Calculated properties

crystal & system & functional & remark & pre-reaction co-adsorption energy of both molecules, negative for binding [eV] & reaction energy after desorption of the gaseous product, relative to the separated reactants [eV] & reaction energy from separated reactants to separated products, best site found [eV] & E$_{rxn}$ with the gaseous product still adsorbed, relative to the separated reactants [eV] & total desorption energy for the two gaseous byproducts [eV] \\
\hline
SiO$_{2}$(101) surface (α-cristobalite) bearing 4.9 OH/nm² as single silanols & reaction O-Mo(NtBu)2(NMe2)* + H2O + H2O → O-Mo(NtBu)2(OH)* + HNMe2 + H2O (co-reactant's ligand exchange; following O-H* + Mo(NtBu)2(NMe2)2 → O-Mo(NtBu)2(NMe2)* + HNMe2; the grafted Mo is bonded to one O of the surface), 1.63 nm² cell & RPBE//r2SCAN+rVV10 & not checked against measurements & 0.28 & -0.16 & -0.35 & -0.32 & 0.16 \\